Calculated properties

PBEsol (partly with r2SCAN force constants) + T-matrix and Boltzmann transport gives silicon-site germanium (GeSi) in 3C-SiC (N_defect = 1E+20 cm-3, zero defect charge) (remark: the same calculation in r2SCAN missed its lab check; may not be converged in the phonon mesh) a relative decrease in lattice thermal conductivity κL at room temperature of 50 % and an additional thermal resistivity at room temperature of 2.0 m K/kW. DFT (r2SCAN) predicts that low-density a-InGaZnO4 (4.75 g/cm³) with interstitial H (remark: a learned potential made the glass; not checked against measurements; the RPA puts such levels lower in energy; some of its traps are shallow in r2SCAN, and may ionise in a larger cell) has a site-to-site variation (standard deviation) of the +1/-1 defect level of 0.19 eV and a site-to-site variation (standard deviation) of the +1/-1 level, after any energetically favourable hop at each charge of 0.19 eV.